crystal & space group & system & method & remark & result & expt. \\
\hline
Ca4TeSe3 & R-3m & - & derived from diffusion Monte Carlo on cohesion (with LDA's fixed nodes) and from the RPA on formation and cohesion (on r²SCAN's orbitals) & - & cohesive energy missed by the RPA 0.33 eV per atom & - \\
Mn3C2 & Cmcm & - & r2SCAN meta-GGA & - & E$_{form}$ 0.03 eV per atom & - \\
V6InSn & Amm2 & - & r2SCAN meta-GGA & the magnetic order is undecided & maximum magnetic moment on an individual atom 1.62 μB; net magnetization 0.03 T; magnitude of the spin polarization at the Fermi level 7 %; ferromagnetic stabilization energy relative to the lowest competing magnetic order -187 meV per magnetic atom & - \\
MnAl$_{3}$Ge & No. 166 & - & r2SCAN meta-GGA & - & E$_{form}$ 0.00 eV per atom & - \\
KSeO2F & Pnma & - & r2SCAN meta-GGA & - & mass per unit volume 3.19 g/cm³; crystal binding energy relative to isolated atoms 3.62 eV per atom & - \\
Ag$_{2}$IrWO$_{6}$ & No. 10 & - & r2SCAN meta-GGA & - & volume per atom 13.8 Å3/atom & - \\
MnCoGe$_{4}$ & No. 87 & - & r²SCAN+DMFT at 600 K with a fixed double counting, paramagnetic & - & gap in the paramagnetic DMFT spectral function 0.0 eV; largest instantaneous local magnetic moment along one axis from DMFT 3.34 μB; maximum persistent local moment μ$_{loc}$ (one Cartesian component, paramagnetic DMFT) 3.10 μB & - \\
CrFe$_{3}$As$_{3}$ & No. 9 & - & r²SCAN+rVV10 & the magnetic order is undecided & maximum magnetic moment on an individual atom 2.71 μB; net magnetization 0.00 T; magnitude of the spin polarization at the Fermi level 0.00 % & - \\
NbRuS$_{4}$ & No. 6 & - & r²SCAN+rVV10 & - & volume per atom 19.0 Å3/atom & - \\
(NH4)2KSiF7 & P212121 & - & r2SCAN meta-GGA & - & mass per unit volume 2.25 g/cm³; energy relative to competing phases 4 meV atom⁻¹; crystal binding energy relative to isolated atoms 3.98 eV per atom & - \\
BaCaMgTe$_{3}$ & No. 63 & - & r2SCAN meta-GGA & - & mass per unit volume 4.62 g/cm³; crystal binding energy relative to isolated atoms 3.78 eV per atom & - \\
ordered Cd$_{0.5}$Zn$_{0.5}$Se & No. 122 & - & r2SCAN meta-GGA & - & net magnetic moment μ 0.00 μB per atom & - \\
TaNb3C4 & Cmmm & - & r2SCAN meta-GGA & - & shear elastic modulus 219 GPa; tensile modulus 535 GPa & - \\
Zr$_{4}$Mn$_{7}$Be & No. 164 & - & r2SCAN meta-GGA & - & E$_{form}$ -0.13 eV per atom & - \\
HfNbC & No. 31 & - & r2SCAN meta-GGA & - & volume per atom 15.2 Å3/atom & - \\
LiSi$_{2}$N$_{3}$ & No. 60 & (111) surface & r2SCAN meta-GGA & - & surface energy σ 2.21 J/m2 & - \\
Sc3MgPtP5 & P3m1 & - & r²SCAN+rVV10 & - & volume per atom 18.2 Å3/atom & - \\
TaRu & No. 10 & - & r2SCAN meta-GGA & - & mass per unit volume 14.88 g/cm³; energy relative to competing phases 6 meV atom⁻¹; crystal binding energy relative to isolated atoms 7.55 eV per atom; density of states at the Fermi level 0.51 per eV per atom & TaRu (L1_0, P4/mmm): density = 14.83 g/cm³ \\
ordered AuGa$_{1.5}$Al$_{0.5}$ & No. 129 & - & r2SCAN meta-GGA & - & volume per atom 18.6 Å3/atom & - \\
Sr$_{2}$MnOS$_{3}$ & No. 36 & - & r2SCAN meta-GGA & - & maximum magnetic moment on an individual atom 4.13 μB; net magnetization 0.00 T; ferromagnetic stabilization energy relative to the lowest competing magnetic order -50 meV per magnetic atom & - \\
CuFeSc2O5 & P-6m2 & - & r²SCAN+U & - & spin-spiral energy gain over the lowest collinear state 16.4 meV per magnetic atom; spin-spiral twist rate q 749 ° per nm; pitch length of the magnetic spiral 5 Å; spin-spiral turn angle between the closest neighbors that turn, measured from collinear alignment 60 degrees & - \\
Cr(BF4)2 & P42/m & - & r²SCAN+U+rVV10 & - & maximum magnetic moment on an individual atom 2.91 μB; net magnetization 0.00 T; ferromagnetic stabilization energy relative to the lowest competing magnetic order -126 meV per magnetic atom & - \\
AgSbO$_{3}$ & No. 201 & - & r2SCAN meta-GGA & - & shear elastic modulus 37 GPa; tensile modulus 98 GPa & - \\
triclinic WO$_{3}$ & - & - & r2SCAN meta-GGA & - & E$_{form}$ -2.31 eV per atom & formation enthalpy = -843 kJ/mol, or -2.18 eV/atom (triclinic) \\